When the reaction C4H9S* + H2 → BuSH + H* at a full inhibitor layer of butanethiol (bound by BuSH + OH* → C4H9S* + H2O; 3.1 per nm²) on amorphous Ta2O5 surface with an OH density of 4.7 nm⁻² (surface cell area 1.27 nm², p = 10 Pa) is calculated with transition-state theory on rev-vdW-DF2//r2SCAN+rVV10 (remark: r2SCAN+rVV10 missed its lab check on layers' densities and losses; one patch of a glass that a learned potential made; the slab has a lower form), the log10 of the net rate per site in s⁻¹, ignoring competing reactions (150 °C) is -11.8, the log10 of the net rate per site in s⁻¹, ignoring competing reactions (250 °C) is -9.1, the log10 of the net rate per site in s⁻¹, ignoring competing reactions (350 °C) is -7.2 and the log10 of the net rate per site in s⁻¹, ignoring competing reactions (450 °C) is -5.9.
When Br_Co in CoSi(100) (Co/Si-terminated, site depth 3.0 Å) is calculated with rev-vdW-DF2 (remark: this method missed its lab check on pure metals; the clean slab may be magnetic; metastable, as a structure with a displaced host atom lies over 1 eV lower), the substitution energy (Br taken from gaseous HBr minus ½ H2, Co returned to ferromagnetic solid Co) is 5.86 eV.
When the reaction Si-Si + NH3 → Si-NH2 + H-Si of one molecule with one Si-Si bond in hydrogenated a-SiC containing 42 atom % H (Si40C44H60 supercell) (at one 2.39 Å bond picked for a low product, with the attacked Si bonded to 1 H, 2 C and 1 Si, and the leaving Si to 2 C and 2 Si at angles of 95°, 115° and 130° to the bond) is calculated with r2SCAN on r2SCAN+rVV10 geometries (remark: not checked against measurements; the glass is a bond-switching model; other bonds change too), the energy of the molecule beside the bond before it reacts (relative to the free gas and the empty glass) is 0.15 eV.
When an interstitial metal impurity, Al, in hydrogenated amorphous Si with 10 at.% H (net charge +1, Fermi energy at midgap, cell average over ground-state sites) is calculated with PBEsol on r2SCAN geometries (remark: not checked against measurements; a learned potential made the glass; the glass settled further in some cells; this method may prefer other sites), the solution energy (against bulk Al) is -0.07 eV and the solution energy (against a free Al atom) is -3.88 eV.
We ran PBE0-D3(BJ) on gaseous Si(OMe)3(OAc) and found that its shortest Si-O distance (centre to ligand) is 1.618 Å, its longest Si-O distance (centre to ligand) is 2.914 Å, its intrinsic atomic orbital charge on the central Si is 1.83 e and its Bader charge on the central Si is 3.27 e.
We ran PBEsol on r2SCAN geometries on interstitial Li (Li_i) diffusion in WSi2 (I4/mmm) (remark: not checked against measurements) and found that its migration barrier (within the (001) plane) is 2.26 eV and its upper bound on the migration barrier (in all three dimensions) is 3.11 eV.
When the elementary step IrF6* + Si* → IrF5* + SiF* on Ir(211) is calculated with harmonic transition-state theory on optB88-vdW//rev-vdW-DF2 (remark: the same calculation in rev-vdW-DF2 missed its lab check on barriers), the log10 of the forward rate constant in s⁻¹ (200 °C, per site at unit coverages) is 9.9, the log10 of the forward rate constant in s⁻¹ (300 °C, per site at unit coverages) is 10.4, the log10 of the forward rate constant in s⁻¹ (400 °C, per site at unit coverages) is 10.8 and the log10 of the backward rate constant in s⁻¹ (300 °C, per site at unit coverages) is -13.5.
We ran r²SCAN on TiC(110) surface (Fm-3m) (slab thickness 15.3 Å, stepped termination, in-plane cell 4.33 Å × 6.12 Å) and found that its work function is 4.18 eV. Experiment gives the (110) surface of TiC (Fm-3m) a work function of 3.7 eV ((110) face).
When the reaction aniline → NHPh* + H* (by N-H scission) on clean Cu(100) surface (surface cell area 1.01 nm², p = 10 Pa) is calculated with transition-state theory on rev-vdW-DF2//r2SCAN+rVV10 (remark: this method missed its lab check on sticking probabilities), the Arrhenius activation energy of the reaction from the adsorbed state (250 °C) is 0.98 eV, the log10 of the rate constant of the reaction from the adsorbed state in s⁻¹ (250 °C) is 3.4, the log10 of the reverse rate constant in s⁻¹ (250 °C) is 4.9 and the log10 of the reaction probability per collision (250 °C) is -5.8.
When vacancy-assisted Ni migration in Zr (P63/mmc) (occupying the Zr lattice site, associated with a missing Zr atom) is calculated with PBEsol on r2SCAN geometries (remark: not checked against measurements), the migration barrier (within the (001) plane) is 0.79 eV, the upper bound on the migration barrier (in all three dimensions) is 0.79 eV, the top of the highest hop in which the guest moves (above the lowest guest-vacancy pair) is 0.79 eV and the solute-vacancy binding energy (positive if they attract) is 0.16 eV.
We ran PBEsol on r2SCAN+rVV10 geometries on Gd dopant on the Hf site at the 180° (010) domain wall in orthorhombic Pca2_1 Hf0.5Zr0.5O2 (same tetragonal pattern in both domains, no polar-layer offset, cation species alternating by plane along [001], defect charge -1, site (0, 0, 0) of the nonpolar parent cell, wall area per defect 53 Å², wall moving by the shift-inside path (O stays within its cation tetrahedron)) (remark: not checked against measurements) and found that its barrier for the same area of wall without the defect is 0.127 eV.
We ran GGA-PBEsol on wurtzite AlN with Mg on 16.7% of the cation sites and Si on 16.7% of the cation sites ((0001) film at -2% biaxial strain, one quasi-random Al32Mg8Si8N48 cell, single domain) (remark: not checked against measurements) and found that its piezoelectric constant e33 is 1.15 C/m², its piezoelectric constant e31 is -0.73 C/m², its piezoelectric constant e15 is -0.49 C/m² and its piezoelectric constant e31,f of a clamped film is -1.06 C/m².
We ran B2GP-PLYP-D3(BJ)//ωB97X-D3(BJ) on the gas-phase ion-pair formation e⁻ + N2H → N2⁺ + H⁻ + e⁻ (parent molecule: diazenyl radical) (remark: not checked against measurements; the neutral has a lower form) and found that its thermochemical threshold energy at 0 K is 14.65 eV.
When the reaction Co(tmeda)Cl* → CoCl* + tmeda* on Al/Co-terminated CoAl(110) (tmeda: tetramethylethylenediamine) is calculated with harmonic transition-state theory on optB88-vdW//rev-vdW-DF2 (remark: the same calculation in rev-vdW-DF2 missed its lab check on barriers; only an estimate, as no saddle converged), the log10 of the forward rate constant in s⁻¹ (200 °C) is 6.8, the log10 of the forward rate constant in s⁻¹ (300 °C) is 7.9 and the log10 of the forward rate constant in s⁻¹ (400 °C) is 8.6.
We ran rev-vdW-DF2//r2SCAN+rVV10 on tricarbonyl(trimethylenemethane)ruthenium adsorbed on a full inhibitor layer of trimethoxy(phenyl)silane (bound by SiPh(OMe)3 + H* → SiC8H11O2* + CH4O; 2.1 per nm²), less one molecule per cell, on amorphous SiO2 surface with an OH density of 4.1 nm⁻² (simulation cell cross-section 1.45 nm²) (remark: not checked against measurements; one patch of a glass that a learned potential made; the reference layer relaxed to a lower form; the slab has a lower form) and found that its molecular adsorption energy (negative if bound) is -0.68 eV.
When Si-substituted InGaZnO4 (R3m, 25% of the Zn sublattice, 3.1×10²¹ cm⁻³) (crystal with separate Ga and Zn layers, neutral dopants in a periodic supercell, undoped r2SCAN lattice parameters, without SOC) is calculated with LAK on r2SCAN geometries (remark: the same calculation in HSE06 missed its lab check), the calculated change in the band gap (undoped host with as many electrons in jellium) is 0.035 eV, the rise of the absorption edge (undoped host with as many electrons in jellium) is 2.733 eV, the optical effective mass (undoped host with as many electrons in jellium) is 0.771 m_e and the unscreened plasma energy (undoped host with as many electrons in jellium) is 3.31 eV.
When an unsupported 0.51-nm-thick nanosheet with (10-10) faces, made of WC (P-6m2) ([1-210] transport at 300 K, 4 atomic planes, top and bottom surfaces differ, upper one terminated by C) is calculated with PBEsol on rescaled r2SCAN geometries (remark: not checked against measurements; functionals differ widely on its moments), the ballistic conductance per width (Fermi level shifted by -0.2 eV) is 11.6 G₀/nm, the ballistic conductance per width (Fermi level shifted by -0.1 eV) is 11.0 G₀/nm, the ballistic conductance per width (Fermi level shifted by +0.1 eV) is 8.90 G₀/nm and the ballistic conductance per width (Fermi level shifted by +0.2 eV) is 8.33 G₀/nm.
We ran PBEsol + Boltzmann transport with a constant mean free path on Pd2Be (I4/mmm) (geometry optimized at the r²SCAN level) (remark: not checked against measurements) and found that its transverse orbital magnetoresistance Δρ/ρ (averaged over three axes, with field times mean free path at 100 T nm) is 0.42 %, its transverse orbital magnetoresistance Δρ/ρ (averaged over three axes, with field times mean free path at 1000 T nm) is 15 %, its longitudinal orbital magnetoresistance Δρ/ρ (averaged over three axes, with field times mean free path at 100 T nm) is 0.12 % and its longitudinal orbital magnetoresistance Δρ/ρ (averaged over three axes, with field times mean free path at 1000 T nm) is 3.9 %.
We ran r²SCAN on (Zn, Hf)-codoped w-GaN with Zn on 16.7% and Hf on 16.7% of cation sites ((0001) growth plane, +2% biaxial strain, one quasi-random Ga32Zn8Hf8N48 simulation cell, free of domain walls) (remark: the same calculation in r2SCAN+rVV10 missed its lab check) and found that its piezoelectric constant d33,f of a clamped film (along its normal) is 9.01 pm/V.
When cluster of 5 Mo atoms on Ti(0001) (lowest-energy structure found, unreacted with the surface) is calculated with GGA-PBEsol (remark: the same calculation in r2SCAN+rVV10 missed its lab check; includes a change of the slab's own moment; the program warned about an electronic state; the slab's magnetism may be an artefact), the binding energy per atom against isolated adatoms (positive if bound) is 0.62 eV.
We ran r2SCAN on r2SCAN+rVV10 geometries on an In atom (in C2H6In; bonded to 2 C, and to 2 Si and 2 Ti of the surface) of reacted InMe3 (split into C2H6In (on Si and Ti) and CH3 (on Si)) on TiSi2(001) (Strukturbericht C54, clean surface) (adsorbed at an areal density of 0.64/nm²) (remark: the thin slab distorts; the surface is metastable, as it has a lower form; other products may be lower) and found that its Bader charge of In (ground state) is 0.71 e, its Bader charge of In (with the core hole, counting its charge) is 0.74 e and its adsorbate's gain of Bader electrons with the core hole (which overstates the charge transfer) is 0.92.
We ran harmonic transition-state theory on RPBE//rev-vdW-DF2 on the dissociation of adsorbed Al(CH3O)(CH3) into adsorbed Al(CH3O) and CH3 on the Al-terminated Al3Ta(110) surface and found that its log10 of the forward rate constant in s⁻¹ (200 °C) is 0.2, its log10 of the forward rate constant in s⁻¹ (300 °C) is 2.2, its log10 of the forward rate constant in s⁻¹ (400 °C) is 3.7 and its log10 of the backward rate constant in s⁻¹ (300 °C, per site at unit coverages) is 10.2.
When a Zn atom (neighbours O at 1.83, 1.88 and 1.97 Å; nearest metal Zn at 2.80 Å; 2.24 Å from the defect) at interstitial H (charge +1; as a hydroxyl; nearest metals Zn at 2.2 Å, Ga at 2.4 Å, Zn at 2.6 Å, Zn at 2.7 Å and In at 2.7 Å) in amorphous InGaZnO4 (cooled at 270 K/ps) is calculated with r²SCAN (remark: such values missed their lab check; a learned potential made the glass), the quadrupole coupling C_Q of ⁶⁷Zn is 49.2 MHz and the field-gradient asymmetry η is 0.62.
We ran ωB97M-V//ωB97X-D3(BJ) on the gas-phase dissociation Ta(O)H(OiPr)2⁻ → TaO(OiPr)2 + H⁻ (remark: not checked against measurements; the ion is at best metastable; a dipole-bound anion wouldn't show in this basis) and found that its dissociation energy at 0 K is 2.72 eV.
We ran DD-PBE0 on HSE06 geometries on the v_Si defect in hafnon (HfSiO4) (charge +1, spin 3/2, about Cs symmetry, nucleus: O with 1 O at 1.31 Å and 2 Hf at 2.21 to 2.84 Å, 6.54 Å from the atom with the most spin) (remark: this charge is never the stable one; a lower, rearranged state exists; the state is in doubt; the ground state is unsure) and found that its isotropic ¹⁷O hyperfine coupling a is -14.8 MHz, its axial ¹⁷O hyperfine coupling b (A∥ = a + 2b) is -30.7 MHz and its net spin on the atom (in its Voronoi cell) is 0.527 electrons.
When an ordered monolayer of the thiol C12H23F3S (R-SH → RS* + ½ H2, R = 12,12,12-trifluorododecyl) on bare Ru(0001) surface (Γ = 3.17 molecules nm⁻², 1/cell) is calculated with optB88-vdW on rev-vdW-DF2 geometries (remark: not checked against measurements), the reaction energy per molecule (from the uncoated surface and the gas, negative if favourable) is -3.52 eV.
When an O vacancy with added 2 H near the interface of nitrided SiO2 on the polar faces of 4H-SiC (0.9 Å into the amorphous SiO2 from interface 1, the Si face, (0001), of 4H-SiC against nitrided SiO2) is calculated with HSE (remark: one site in one model; the passivant doesn't stay bonded at the defect), the net spin moment (charge state +4) is 0.00 μB.
When MoCl3* → MoCl2* + Cl* on Mo(111) is calculated with harmonic transition-state theory on r2SCAN+rVV10//rev-vdW-DF2 (remark: the same calculation in rev-vdW-DF2 missed its lab check on barriers), the log10 of the forward rate constant in s⁻¹ (200 °C) is 9.9, the log10 of the forward rate constant in s⁻¹ (300 °C) is 10.4, the log10 of the forward rate constant in s⁻¹ (400 °C) is 10.7 and the log10 of the backward rate constant in s⁻¹ (300 °C, per site at unit coverages) is 7.8.
We ran LAK on r2SCAN geometries on an O atom (bonded to 2 Ga and 1 Zn at 1.85 to 1.99 Å) in amorphous In-Ga-Zn oxide (In:Ga:Zn = 1:3:6) (defect-free, quenched sample 3) (remark: such values missed their lab check; a learned potential made the glass) and found that its quadrupole coupling C_Q of ¹⁷O is 5.15 MHz.
When the gas-phase reaction e + WCl(NH2) → W(NH2) + Cl⁺ + 2e is calculated with B2GP-PLYP-D3(BJ)//ωB97X-D3(BJ) (remark: not checked against measurements; a ground state's spin is unsure), the thermochemical threshold energy at 0 K is 17.51 eV.
When the gas-phase reaction Si2Cl6 + NH3 → SiCl3(NH2) + SiHCl3 is calculated with transition-state theory on ωB97M-V//PBE0-D3(BJ) (remark: not checked against measurements; the barrier from the reactants' complex may be much higher), the log10 of the rate per molecule in s⁻¹ under 100 Pa of the co-reactant (200 °C) is -10.6, the log10 of the rate per molecule in s⁻¹ under 100 Pa of the co-reactant (300 °C) is -8.2 and the log10 of the rate per molecule in s⁻¹ under 100 Pa of the co-reactant (400 °C) is -6.5.
We ran r²SCAN on (111) cleavage through a layer of substitutional Cu on Al sites in Al (Fm-3m) (1 Cu per 4 primitive in-plane unit cells (planar density 3.63 × 10¹⁴ cm⁻²), electrically neutral cell, cleaved between layers initially 2.30 Å apart, Cu on the relaxed fracture surface) and found that its Bader charge of Cu is -0.90 e, its shortest Cu-Al distance is 2.598 Å and its height of Cu above the outermost host atom is -0.27 Å.